{"compound": "Bi2STe2", "system": "sheet", "method": "PBE", "remark": "doubtful", "E_vac − E_VBM [eV]": 6.18}
{"compound": "Cr2IBr5", "system": "sheet, -2% biaxial strain in its plane", "method": "PBEsol", "remark": "doubtful", "E_vac − E_VBM [eV]": 5.98}
{"compound": "antimony selenide", "system": "ultrathin sheet", "method": "PBEsol+D3", "E_vac − E_VBM [eV]": 5.11}
{"compound": "Hf3TiSe8", "system": "ultrathin sheet, in-plane uniaxial ε = -0.5%, ⊥ shortest lattice translation", "method": "rev-vdW-DF2", "E_vac − E_VBM [eV]": 5.53}
{"compound": "WMoTe4", "system": "ultrathin sheet", "method": "HSE06@PBE", "E_vac − E_VBM [eV]": 4.88}
{"compound": "zinc thioaluminate", "system": "ultrathin sheet", "method": "PBE+D3", "E_vac − E_VBM [eV]": 5.12}
{"compound": "WPCl", "system": "ultrathin sheet, +4% equibiaxial in-plane strain", "method": "PBE", "remark": "doubtful", "E_vac − E_VBM [eV]": 6.03}
{"compound": "Hf3ZrSe8", "system": "ultrathin sheet, +0.75% equibiaxial in-plane strain", "method": "WC", "E_vac − E_VBM [eV]": 5.63}
{"compound": "HfZrS2Se2", "system": "ultrathin sheet, +1% equibiaxial in-plane strain", "method": "HSE06@PBE", "E_vac − E_VBM [eV]": 6.40}
{"compound": "InGaSSe", "system": "ultrathin sheet", "method": "r²SCAN", "remark": "doubtful", "E_vac − E_VBM [eV]": 6.16}
{"compound": "GeSc2Se4", "system": "ultrathin sheet, +0.75% equibiaxial in-plane strain", "method": "rev-vdW-DF2", "remark": "doubtful", "E_vac − E_VBM [eV]": 5.20}
{"compound": "MoSeTe", "system": "sheet", "method": "r²SCAN", "remark": "doubtful", "E_vac − E_VBM [eV]": 4.90}